Computed values

orthorhombic MgSiN2 (Pna21, No. 33), +2.4% uniaxial strain along [100] by MACE-MPA-0 (machine-learned potential) -> E(ε) − E(0) 4.542 meV atom⁻¹, uniaxial normal stress (compression negative) 5.648 GPa
ordered Pb2CdSe2.5Te0.5 (P-3m1, No. 164), -0.75% biaxial strain in the (0001) plane by GGA-PBEsol -> E(ε) − E(0) 0.768 meV atom⁻¹, mean in-plane stress σ∥ (positive = tensile) -0.611 GPa
BaSrScNbO6 (Cm, No. 8), +1% biaxial strain in the (001) plane, other dimensions held by r²SCAN -> E(ε) − E(0) 3.114 meV atom⁻¹, mean in-plane stress σ∥ (positive = tensile) 3.599 GPa
ordered BaHf0.5Zr0.5O3 (Fm-3m, No. 225), -2% biaxial strain in the (001) plane by r²SCAN -> E(ε) − E(0) 15.15 meV atom⁻¹, mean in-plane stress σ∥ (positive = tensile) -8.404 GPa
YSH (P-6m2, No. 187), +0.8% biaxial strain in the (11-20) plane by AM05 -> E(ε) − E(0) 1.241 meV atom⁻¹, mean in-plane stress σ∥ (positive = tensile) 1.721 GPa
orthorhombic perovskite KNbO3, +3.38% shear strain between [001] and [100] by GGA-PBEsol -> E(ε) − E(0) 3.681 meV atom⁻¹, shear component of the stress tensor 2.812 GPa
InAlSe2Te (Cm), +1.6% biaxial strain in the (001) plane by HSE06+D3(BJ) -> E(ε) − E(0) 4.831 meV atom⁻¹, mean in-plane stress σ∥ (positive = tensile) 1.951 GPa
ordered ZnS0.2Se0.8 (R3m, No. 160), +1.2% biaxial strain in the (11-20) plane by MACE-MPA-0+D3(BJ) (machine-learned potential) -> E(ε) − E(0) 2.426 meV atom⁻¹, mean in-plane stress σ∥ (positive = tensile) 1.452 GPa
L12 TaRh3, +4.5% shear strain between [110] and [001] by PET-OMat-S (machine-learned potential) -> E(ε) − E(0) 17.67 meV atom⁻¹, shear component of the stress tensor 8.519 GPa
Sr2P2O7 (C2/m, No. 12), +3.38% shear strain between [001] and [010] by GGA-PBEsol -> E(ε) − E(0) 1.688 meV atom⁻¹, shear component of the stress tensor 1.089 GPa
ordered PbS0.4Se0.4Te0.2 (R3m, No. 160), +2% uniaxial strain along [0001] by AM05 -> E(ε) − E(0) 1.710 meV atom⁻¹, uniaxial normal stress (compression negative) 1.002 GPa
LaLuY2O6 (Pm, No. 6), -1% uniaxial strain along [100] by r²SCAN -> E(ε) − E(0) 0.540 meV atom⁻¹, uniaxial normal stress (compression negative) -1.228 GPa
WO3 (P-421m, No. 113), -2.25% biaxial strain in the (100) plane, other dimensions held by vdW-DF-C09 (remark: doubtful: the cells may differ in a second way, such as a distortion that only some of them made, so their differences needn't come from the stated change) -> E(ε) − E(0) -2.801 meV atom⁻¹
Si2CN4 (Aea2, No. 41), +2.25% shear strain between [001] and [100] by MACE-MPA-0 (machine-learned potential) -> E(ε) − E(0) 1.594 meV atom⁻¹, shear component of the stress tensor 1.662 GPa
AlGa2P2Sb (Cm, No. 8), +1% biaxial strain in the (100) plane by AM05 -> E(ε) − E(0) 2.091 meV atom⁻¹, mean in-plane stress σ∥ (positive = tensile) 1.474 GPa
ordered MgBr0.5I1.5 (Pm, No. 6), +1.5% uniaxial strain along [010] by r2SCAN+D3(BJ) -> E(ε) − E(0) 1.037 meV atom⁻¹, uniaxial normal stress (compression negative) 0.668 GPa